* non-crystalline SiO2 with 4.1 surface OH groups per square nanometer, tetrakis(dimethylamido)hafnium adsorbed on a full inhibitor layer of pivalic acid (bound by tBuCOOH + OH* → C5H9O2* + H2O; 2.8 per nm²), 1.45 nm² cell: HSE06-D3(BJ)//r2SCAN+rVV10 (remark: not checked against measurements; one patch of a glass that a learned potential made; the slab has a lower form) molecular adsorption energy (negative if bound) -0.76 eV